MnPO4 (Pnma): theory against experiment

Density. Calculations give 3.7 g/cm³ with r2SCAN+U+rVV10, 3.6 g/cm³ with r2SCAN+U and 3.62 g/cm³ with r2SCAN. Measurements give 3.4 g/cm³ (purpurite).